[transition-state theory on r²SCAN on r²SCAN+rVV10 geometries] a-SiO2 with a low mass density, one Kr atom (remark: not checked against measurements; the glass is a bond-switching model; may hold only below about 10^5 Pa; uncertain by an order of magnitude or more; a real film may be far more permeable): decadic logarithm of the gas permeability coefficient in mol/(m s Pa), low-concentration limit, 25 °C, median of 5 model cells = -20.4